transition state for the gas-phase protolysis reaction SiH₂I₂ + PH₃ → PH₂SiHI₂ + H₂, singlet path
functional: ωB97X-D3(BJ)
forming H–H bond length: 1.22 angstrom
MBO of the forming H–H bond: 0.26